Calculated properties

NiCr₂ZrO₆ [P1̄] was studied in r²SCAN+U, where its largest atomic magnetic moment equals 2.41 μ_B, its magnetisation μ_0M equals 0.00 T and its energy gain of the FM state over the most stable alternative spin configuration equals -54 meV per magnetic atom.

ZnMn2UO6 [R3] was studied in r²SCAN+U+rVV10, where its largest atomic magnetic moment equals 4.11 μ_B, its magnetisation μ_0M equals 0.00 T and its energy gain of the FM state over the most stable alternative spin configuration equals -27 meV per magnetic atom.